With transition-state theory on optB88-vdW//r2SCAN+rVV10, we obtain for the reaction O-H* + Ru(tmm)(CO)3 → O-Ru(CO)3(tmm·H)* (Ru(tmm)(CO)3 = tricarbonyl(trimethylenemethane)ruthenium) at a full inhibitor layer of pivalic acid (bound by tBuCOOH + OH* → C5H9O2* + H2O; 0.7 per nm²) on methylated amorphous SiO2 (a model of SiOCH), with 2.8 Si-CH3 and 1.4 OH per nm² (1.45 nm² cell, gas at 10 Pa) (remark: not checked against measurements; one patch of a glass that a learned potential made; the slab may have a lower form; with estimated vibrations) an Arrhenius activation energy of the reaction from the adsorbed state at 250 °C of 1.38 eV, a decadic logarithm of the rate coefficient in s⁻¹ for reaction out of the adsorbed state at 250 °C of -0.2, a log kb (base 10, backward reaction, s⁻¹) at 250 °C of 3.7 and a log₁₀ of the forward reaction rate per surface site (s⁻¹) at 250 °C, back reaction ignored of -7.4.
Calculations on the reaction [C6H3N3]H* + RuO4 → [C6H3N3]ORuO2(OH)* at a full inhibitor layer of benzotriazole (bound by benzotriazole + NH2* → C6H4N3* + NH3; 3.4 per nm²), less one molecule per cell, on amorphous Si3N4 with 4.3 NH2 and 4.3 NH per nm² (1.16 nm² cell, gas at 10 Pa) with transition-state theory on HSE06-D3(BJ)//r2SCAN+rVV10 (remark: not checked against measurements; its edge-sharing tetrahedra may be unusually reactive; one patch of a glass that a learned potential made; the slab has a lower form; with estimated vibrations) yield an Arrhenius activation energy of the reaction from the adsorbed state at 250 °C of 0.94 eV, a decadic logarithm of the rate coefficient in s⁻¹ for reaction out of the adsorbed state at 250 °C of 2.9, a log kb (base 10, backward reaction, s⁻¹) at 250 °C of -12.2 and a log10 of the reaction probability at 250 °C of -7.1.
Calculations on the reaction Hf(NMe2)4 → C8H23HfN4* + H* (by C-H scission; Hf(NMe2)4 = tetrakis(dimethylamido)hafnium) at a full inhibitor layer of (dimethylamino)trimethylsilane (bound by SiMe3(NMe2) → SiC5H14N* + ½ H2; 2.0 per nm²) on clean (110) facet of W (1.48 nm² supercell, gas pressure 10 Pa) with transition-state theory on optB88-vdW//r2SCAN+rVV10 (remark: not checked against measurements; an unconfirmed saddle; the inhibitors move aside, over an unknown barrier; with estimated vibrations) yield an Arrhenius activation energy of the reaction from the adsorbed state at 250 °C of 0.82 eV, a decadic logarithm of the rate coefficient in s⁻¹ for reaction out of the adsorbed state at 250 °C of 0.6, a log kb (base 10, backward reaction, s⁻¹) at 250 °C of 7.8 and a log10 of the reaction probability at 250 °C of -11.0.
With transition-state theory on optB88-vdW//r2SCAN+rVV10, we obtain for the reaction Ti(NMe2)4 → C8H23N4Ti* + H* (by C-H scission; Ti(NMe2)4 = tetrakis(dimethylamido)titanium) at a full inhibitor layer of (dimethylamino)trimethylsilane (bound by SiMe3(NMe2) → SiC5H14N* + ½ H2; 1.9 per nm²) on clean (0001) facet of Ru (1.57 nm² supercell, gas pressure 10 Pa) (remark: not checked against measurements; the inhibitors move aside, over an unknown barrier; with estimated vibrations) an Arrhenius activation energy of the reaction from the adsorbed state at 250 °C of 1.26 eV, a decadic logarithm of the rate coefficient in s⁻¹ for reaction out of the adsorbed state at 250 °C of -4.0, a log kb (base 10, backward reaction, s⁻¹) at 250 °C of 7.8 and a log10 of the reaction probability at 250 °C of -15.9.